Calculated properties

r2SCAN+U predicts that VZr2NaF11 (C2/m) has an elastic constant (C46) of -7.3 GPa.
r2SCAN meta-GGA gives ZrFe4Ag (F-43m) an electrons per atom (filled shells, Zr 4d) of 3.3, a band centre from the Fermi level (filled shells, Zr 4d) of -2.29 eV, an electrons per atom (filled shells, Fe 3d) of 6.8, a band centre from the Fermi level (filled shells, Fe 3d) of -2.49 eV, an electrons per atom (filled shells, Ag 4d) of 9.7 and a band centre from the Fermi level (filled shells, Ag 4d) of -5.27 eV.
r2SCAN+rVV10 predicts that C12H16B2CaO6 (P-1) has a shear modulus of 7.5 GPa, a Young's modulus of 19.7 GPa, a Poisson ratio of 0.31, a density of 1.58 g/cm³, a hydrostatic bulk modulus of 16.2 GPa and a universal anisotropy index of 2.8.
r2SCAN meta-GGA predicts that ordered CaIn0.5Al0.5 (Amm2) has a quadrupole coupling size (Al) of 7.80 MHz and a highest NQR line (Al) of 2.32 MHz.
r2SCAN+rVV10 gives ZnSr2Sb2 (Ibam) a volume of 31.5 Å³ per atom.
r2SCAN meta-GGA predicts that CsCl-type CuSc has a shear modulus of 44.6 GPa, a Young's modulus of 116 GPa, a Poisson ratio of 0.30, a density of 5.32 g/cm³, a hydrostatic bulk modulus of 96.1 GPa and a universal anisotropy index of 0.16.
r2SCAN+rVV10 predicts that C22H18N4O4 (P-1) has an elastic constant (C11) of 19.6 GPa, an elastic constant (C12) of 10.5 GPa, an elastic constant (C13) of 11.9 GPa, an elastic constant (C22) of 33.1 GPa, an elastic constant (C23) of 16.4 GPa and an elastic constant (C33) of 42.6 GPa.
r2SCAN meta-GGA predicts that PtNi7 (Fm-3m) has a states at Fermi level with spin-orbit coupling of 1.10 per eV per atom and a cohesive energy with spin-orbit coupling of 4.67 eV/atom.
r2SCAN meta-GGA gives Cu3Se2 (P-42_1m) a reflectance (450 nm) of 25 %, a reflectance (550 nm) of 20 %, a reflectance (633 nm) of 18 % and a reflectance (650 nm) of 19 %.
r2SCAN+rVV10 gives Cu4RbBr7 (Pmn2_1) a magnetisation of 0.072 T and a spin polarisation at Fermi level of -96 %.
r2SCAN meta-GGA gives CuSmSrS3 (Pnma) a bulk modulus of 58 GPa.
r2SCAN meta-GGA predicts that BiOF (P2_1/c) has an electrons per atom (filled shells, F 2p) of 5.7 and a band centre from the valence band top (filled shells, F 2p) of -3.45 eV.
r2SCAN meta-GGA gives Ti3RhSe6 (R-3) a mean Bader charge (Rh) of 0.25 e, a mean Bader charge (Ti) of 1.63 e and a mean Bader charge (Se) of -0.85 e.
r2SCAN+U gives TiLaSi2O7 (C2) an energy above hull of 28 meV/atom and a density of 4.30 g/cm³.
r2SCAN meta-GGA predicts that K3GdTe2O9 (P63/mmc) has a sizes of spin moments (with spin-orbit coupling, Gd) of 6.82 μB and a net spin moment (with spin-orbit coupling) of 6.97 μB per formula unit.
r2SCAN+rVV10 shifted to the HSE06 gap gives UCl4F (I4/m) an onset of direct absorption at 1 per μm of 4.58 eV, a calculated onset above band gap of 0.95 eV, an onset of direct absorption at 10 per μm of 4.85 eV, a direct absorption at 589 nm of 0.00 per μm and an efficiency of an ideal solar cell 0.5 μm thick by direct absorption of 0.1 %.
r2SCAN meta-GGA predicts that AlScY2N (P4/mmm) has an electrons per atom (filled shells, Y 4d) of 2.0, a band centre from the Fermi level (filled shells, Y 4d) of -2.37 eV, an electrons per atom (filled shells, Sc 3d) of 1.6, a band centre from the Fermi level (filled shells, Sc 3d) of -2.12 eV, an electrons per atom (filled shells, Al 3p) of 2.6 and a band centre from the Fermi level (filled shells, Al 3p) of -1.79 eV.
r2SCAN meta-GGA predicts that Ni3Mn3As2P (P-62m) has a bulk modulus of 121 GPa.
r2SCAN meta-GGA predicts that Al2RhSc6 (P-62m) has a magnetisation of 0.15 T and a spin polarisation at Fermi level of 37 %.
r2SCAN meta-GGA gives GaNi2Mg2 (Immm) an energy of formation of -0.28 eV per atom.
r2SCAN+rVV10 gives TiTl2Br2Cl4 (C2/m) a hole mass (along b) of 0.98 m_e, a hole mass (along c) of 1.1 m_e and a hole mass (normal to the bc plane) of 1.7 m_e.
r2SCAN meta-GGA gives Ag4MgCa2Ba (R-3m) a plasma frequency of 3.79 eV, a rms Fermi velocity of 5.11 ×10⁵ m/s, a resistivity times mean free path of 18.6 ×10⁻¹⁶ Ω m², a lowest plasma frequency of 3.48 eV, a highest plasma frequency of 3.94 eV and a resistivity times mean free path along best axis of 17.2 ×10⁻¹⁶ Ω m².
r2SCAN+rVV10 gives RaH4S3 (Pmc2_1) a nearest neighbours (H–S) of 1.35 Å and a nearest neighbours (Ra–S) of 3.30 Å.
r2SCAN meta-GGA predicts that Y6C2Se3S (C2/m) has a mean Bader charge (Y) of 1.79 e, a mean Bader charge (C) of -2.38 e, a mean Bader charge (Se) of -1.47 e and a mean Bader charge (S) of -1.60 e.
r2SCAN+U gives Pu2SrRb2O7 (Aem2) a nearest neighbours (Pu–O) of 1.97 Å, a nearest neighbours (Sr–O) of 2.61 Å and a nearest neighbours (Rb–O) of 2.86 Å.
r2SCAN+rVV10 predicts that TlCaAsCl6 (P312) has a field gradient Vzz (As) of 0.042 ×10²¹ V/m², a field gradient's asymmetry (As) of 0.00, a quadrupole coupling size (As) of 0.318 MHz, a highest NQR line (As) of 0.159 MHz, a field gradient Vzz (Cl) of 12.9 ×10²¹ V/m² and a field gradient's asymmetry (Cl) of 0.36.
r2SCAN meta-GGA gives Ta2NbZn (P21/m) a resistivity times mean free path along worst axis of 15.8 ×10⁻¹⁶ Ω m².
r2SCAN meta-GGA gives Mo2RhPd (P4/mmm) a bulk modulus of 267 GPa.
r2SCAN meta-GGA gives CaY3Mg4 (P4/mmm) a resistivity times mean free path along worst axis of 23.2 ×10⁻¹⁶ Ω m² and a spin polarisation of current of 12 %.
r2SCAN meta-GGA predicts that Hg2P3Cl (C2/c) has an energy above hull of 0.0 meV/atom, a cohesive energy of 2.36 eV/atom, a density of 6.57 g/cm³ and a formation energy with spin-orbit coupling of -0.305 eV/atom.
r2SCAN meta-GGA gives CuCeGeH (P-3m1) an electrons per atom (filled shells, Ce 5d) of 2.3, a band centre from the Fermi level (filled shells, Ce 5d) of -2.62 eV, an electrons per atom (filled shells, Ce 4f) of 1.1, a band centre from the Fermi level (filled shells, Ce 4f) of -0.48 eV, an electrons per atom (filled shells, Cu 3d) of 9.6 and a band centre from the Fermi level (filled shells, Cu 3d) of -3.23 eV.
r2SCAN+rVV10 gives WCs2S4 (Pnma) an energy of formation of -1.22 eV per atom.